Simulation summary

formula; space group; case; theory; E_surf [J/m^2]
Sc2AlN3; Immm; (001) surface, 18.3 Å film; PET-OMat-S (machine-learned potential); 2.50